Computed values

tetragonal CaUSi4 (I-4m2, tetragonal), m/n superlattice, m = 1, n = 1 | WC | total magnetic moment per atom: 0.34 μB per atom
tetragonal GdTi2Ir2 (I4/mmm, tetragonal) | PBEsol | total magnetic moment per atom: 1.48 μB per atom
tetragonal VFeNiPt (P4/mmm, tetragonal), m/n superlattice, m = 1, n = 1 | rSCAN (remark: doubtful) | total magnetic moment per atom: 0.21 μB per atom
monoclinic TaNbCr3Co (P2/m, monoclinic), m/n superlattice, m = 1, n = 1 | LDA | total magnetic moment per atom: 0.00 μB per atom
orthorhombic MgFePt2 (Pmmm, orthorhombic) | LDA | total magnetic moment per atom: 0.86 μB per atom
orthorhombic Ru2NiPt8Au (Pmm2, orthorhombic), m/n superlattice, m = 1, n = 1 | HISS | total magnetic moment per atom: 0.84 μB per atom
tetragonal AmOCl (P4/nmm, tetragonal) | TM | total magnetic moment per atom: 2.00 μB per atom
cubic CoNi3S4 (P-43m, cubic) | MGGAC | total magnetic moment per atom: 0.16 μB per atom